formula	space group	system	functional	result
Ba$_2$BSe$_4$	P2$_1$/m	-	r2SCAN+rVV10	calculated band gap 0.0 eV
SrRhPdGe2	P4/nmm	-	r2SCAN	interband ε2 (0.5 eV) 30; interband ε2 (0.75 eV) 38; interband ε2 (1 eV) 41; interband ε2 (1.25 eV) 25; interband ε2 (1.5 eV) 25; interband ε2 (2 eV) 15
YCdZn	P$\bar{6}$2m	-	r2SCAN	unscreened plasma energy of free electrons 3.68 eV; least unscreened plasma energy over polarisations 2.56 eV; lowest plasmon 12.14 eV; plasmonic quality −ε1/ε2 at 633 nm 0.01; sunlight absorbed by an opaque piece 42 %; daylight through a 10 nm film 22 %
Ni$_8$Al$_2$P	Immm	-	r2SCAN	interband ε2 (0.5 eV) 86; interband ε2 (0.75 eV) 53; interband ε2 (1 eV) 44; interband ε2 (1.25 eV) 35; interband ε2 (1.5 eV) 28; interband ε2 (2 eV) 16
La$_3$Rh$_2$Cu$_4$	C2/m	-	r2SCAN	interband ε2 (3 eV) 14; interband ε2 (5 eV) 5.8
Hf$_3$Rh	P4/mmm	-	r2SCAN	calculated band gap 0.0 eV
SrCuInS$_3$	P2$_1$/m	-	r2SCAN	mean electron effective mass 0.31 electron masses
Rb₃KU₂Se₆	C2/m	-	r2SCAN+rVV10 shifted to the HSE06 gap	calculated onset above band gap 0.10 eV; onset of direct absorption at 10 per μm 3.35 eV; direct absorption at 589 nm 0.00 per μm; efficiency of an ideal solar cell 0.5 μm thick by direct absorption 8.4 %
MnFePd$_3$	C2/m	-	r2SCAN	plasma frequency 2.84 eV; rms Fermi velocity 3.04 ×10⁵ m/s; resistivity times mean free path 21.3 ×10⁻¹⁶ Ω m²; lowest plasma frequency 2.43 eV; highest plasma frequency 3.17 eV; resistivity times mean free path along best axis 17.6 ×10⁻¹⁶ Ω m²
HfMoFe	Imma	-	r2SCAN	sizes of spin moments (with spin-orbit coupling, Fe) 2.40 μB
ScHfPdCu	F$\bar{4}$3m	-	r2SCAN	absorption of a small sphere in water (400 to 700 nm) 27 μm²/μm³; absorption of a small sphere in water (700 to 1350 nm) 7.3 μm²/μm³
CaPd$_2$Sn$_2$	P4/nmm	119Sn Mössbauer parameters	r2SCAN	mean isomer shift against CaSnO3 or SnO2 1.80 mm/s
NdRu₂B₂	Fddd, orthorhombic	-	r2SCAN	mean Bader basin volume (Nd) 18.9 Å³; mean Bader basin volume (Ru) 17.6 Å³; mean Bader basin volume (B) 10.0 Å³
Pb$_4$Sb$_6$S$_{13}$	C2/m	121Sb Mössbauer parameters	r2SCAN+rVV10	mean isomer shift against InSb -5.78 mm/s
Ba$_4$PdPtCl$_2$	P2/m	-	r2SCAN+rVV10	states at Fermi level with spin-orbit coupling 0.64 per eV per atom
C₉H₁₀BrIO	P1̄, No. 2	-	r2SCAN+rVV10	electron mass (at 14° from b) 6.3 m_e; electron mass (at 21° from the normal to the bc plane) 23 m_e